First-principles data

Formula	Symmetry	System	Functional	Remark	net spin moment [Bohr magnetons per atom]	experiment
Mn2SiGe	P21	(001) surface, 13.8 Å film	r²SCAN	-	1.23	-
ilmenite-type cobalt(II) titanate	-	-	PBEsol+U	-	0.60	-
NiFe	-	(110)-cut slab, roughly 9 Å in thickness, a {100} face of the cubic parent, outermost iron substituted with manganese	optB86b-vdW	-	1.90	-
manganese aluminum (110)	P4/mmm, no. 123	11.6 Å thick film	DFT-LDA	-	1.31	-
RuCoSi$_2$	P2$_1$, no. 4	-	r²SCAN	-	0.25	-
CaMnBi$_2$ (100)	P4/nmm, no. 129	6.8 Å thick film	r²SCAN	not the ground state	0.79	-
corundum vanadium(III) oxide (0001)	R-3c, no. 167	9.5 Å thick film	PBE+D2	-	0.58	-
L12 Ni$_3$Fe	Pm-3m, no. 221	-	WC	-	1.18	saturation moment per atom = 1.2 μB (Cu3Au type, 0 K, ordered state)
B2 CoFe	-	-	DFT-LDA	-	2.22	saturation moment per atom = 2.35 μB (CsCl type (B2), atomically ordered)
Mn$_3$FeTe$_4$	P-3m1, no. 164	-	GGA-PBEsol	-	1.53	-
güggenite (MgCu$_2$O$_3$)	-	-	PBE+D3(BJ)	doubtful	0.00	-
Fe$_2$CoNi (100)	Imm2, no. 44	6.2 Å thick film	r²SCAN	-	2.13	-
Mn$_3$Sn (0001)	P6$_3$/mmc, no. 194	6.5 Å thick film	r²SCAN	-	2.82	-
rutile vanadium dioxide	P4$_2$/mnm, no. 136	-	DFT-LDA	-	0.33	-
O'3-NaNiO2	C2/m	(100) surface, 7.5 Å film	optB88-vdW	-	0.25	-
InCr$_3$O$_4$Cl$_4$	-	2D sheet	DFT-LDA	-	0.75	-
CoCrS$_2$Br$_2$	Pmm2, no. 25	2D sheet, 2-layer stack	rVV10	-	0.50	-
dhcp cobalt	P6$_3$/mmc, no. 194	-	GGA-PBE	-	1.59	Co (hexagonal): saturation moment per atom = 1.715 μB (saturation moment at 0 K)
CoAl	-	(110) film, about 8 Å thick, with Fe for the outermost Al	GGA-PBEsol	-	1.18	-
VSnS$_4$	-	2D sheet	DFT-LDA	-	0.08	-
CoCu$_3$ (001)	Cmcm, no. 63	5.3 Å thick film	GGA-PBE	-	0.43	-
molybdenum	-	(111)-cut slab, approximately 8 Å thick, with Fe on the outermost Mo sites	AM05	-	0.46	-
MnFeNi (110)	I4mm, no. 107	3.4 Å thick film	r2SCAN+rVV10	-	2.59	-
Fe$_3$Co$_4$In	Pmmm, no. 47	-	r²SCAN	-	1.87	-